When NaSnSb (P63mc, hexagonal) is calculated with HSE06, the calculated energy band gap is 0.16 eV. We ran r2SCAN on RuIr8 (I4/mmm, tetragonal) (ε_[100] = +3%, uniaxial) and found that its calculated energy band gap is 0.00 eV. We ran SCAN+rVV10 on C3H12BN (trimethylamine borane) (R3m, rhombohedral) and found that its calculated energy band gap is 7.04 eV. We ran GLLB-SC on BaLiBi (P63/mmc, hexagonal) (+5.4% shear, axes [0001] and [1-100]) and found that its calculated energy band gap is 1.40 eV.